Simulation summary

With r2SCAN, we obtain for TaVAl2 (P4/mmm) a sizes of spin moments (with spin-orbit coupling, V) of 0.97 μB.
With r2SCAN, we obtain for Ca2Mg3Cu (P63/mmc) a states at the Fermi level of 0.65 per eV per atom.
With r2SCAN shifted to the HSE06 gap + spin-orbit coupling, we obtain for CaBiO2At (I4mm) a refractive index at 589 nm (across c) of 2.66 and a refractive index at 589 nm (along c) of 2.55.
With r2SCAN, we obtain for BaCu4SeS2 (P4/mmm, no. 123) a volume of 18.0 Å³/atom.
Calculations on Sc4RuBi (C2/c, no. 15) with r2SCAN yield a log moment slope with log volume of 2.08 and a hydrostatic bulk modulus of 54.3 GPa.
With r2SCAN, we obtain for TiRhIr2Al4 (R-3m, no. 166) a sizes of spin moments (with spin-orbit coupling, Ti) of 1.04 μB.
Calculations on Ca(SH)Br (P63mc) with r2SCAN+rVV10 yield an electrons per atom (filled shells, H 1s) of 0.8, a band centre from the valence band top (filled shells, H 1s) of -7.34 eV, an electrons per atom (filled shells, S 3p) of 5.0, a band centre from the valence band top (filled shells, S 3p) of -1.33 eV, an electrons per atom (filled shells, Br 4p) of 5.7 and a band centre from the valence band top (filled shells, Br 4p) of -1.54 eV.
Calculations on scandium tantalate (P21/c, no. 14) with r2SCAN + spin-orbit coupling yield a valence spin splitting of 0.00 meV, a valence spin splitting coefficient α of 0.00 eV Å, a conduction spin splitting of 0.00 meV and a conduction spin splitting coefficient α of 0.00 eV Å.